crystal	space group	method	result
CH	P-3m1	r2SCAN	mass per unit volume 1.59 g/cm3; formation energy ΔE$_{cp}$ relative to the most competing phases 49 meV atom⁻¹; E$_{coh}$ per atom 5.09 eV/atom
cubic GaIr$_{2}$Li	Fm$\bar{3}$m	r2SCAN	formation enthalpy -0.35 eV/atom
rhombohedral Zr$_{3}$C$_{2}$Bi$_{2}$	R$\bar{3}$m	r2SCAN+rVV10	formation enthalpy -0.81 eV/atom
CsHfIO6	P2/c	r2SCAN	clamped-ion dielectric permittivity ε(∞) 3.72
rhombohedral BiLaHI$_{2}$	R$\bar{3}$m	r2SCAN	mass per unit volume 5.90 g/cm3; formation energy ΔE$_{cp}$ relative to the most competing phases 17 meV atom⁻¹; E$_{coh}$ per atom 3.40 eV/atom
orthorhombic Cr$_{2}$B$_{3}$	Cmcm	PBEsol	formation enthalpy -0.48 eV/atom
Mn3As2	Pn-3m	HSE06	calculated bandgap energy 1.52 eV
trigonal La$_{2}$SrON$_{2}$	P3m1	r2SCAN+rVV10	mass per unit volume 6.23 g/cm3; formation energy ΔE$_{cp}$ relative to the most competing phases 24 meV atom⁻¹; E$_{coh}$ per atom 5.86 eV/atom
LuPdIn	P-62m	r2SCAN	integrated solar absorptance A$_{sol}$ of an optically flat surface 43 %; −ε$_{1}$/ε$_{2}$ at 633 nm 0.12; optical reflectance for 633 nm light 54 %; light transmittance τ$_{v}$ of a layer of thickness 10 nm under daylight illumination 27 %; reflectivity difference ΔR between polarisations at λ = 633 nm 6 points; avg. imaginary dielectric constant from band-to-band transitions (800–2500 nm) 28.0
tetragonal cesium hydrogen sulfide	P4mm	r2SCAN	cell volume per atom 26.8 Å^3/atom
monoclinic Mo$_{2}$WTe$_{2}$O$_{15}$	Cc	r2SCAN	formation enthalpy -1.64 eV/atom
chalcopyrite CaGeN$_{2}$	-	LDA	mass per unit volume 4.64 g/cm3